We ran HISS on a substitutional fluorine impurity (F_O) in low-density (5.24 g cm⁻³) amorphous InGaZnO4 (mean over sites, Fermi level at the conduction band minimum, against ½F2 and ½O2) (remark: a learned potential made the glass; not checked against measurements; some of its traps are shallow in r2SCAN, and may ionise in a larger cell) and found that its formation energy in charge state -1 is 0.13 eV.